TiSn$_{3}$S$_{8}$ (space group R$\bar{3}$m), on the lattice of ZrSn3S8 by DFT (PBEsol) → calculated E$_{g}$ (direct) 0.445 eV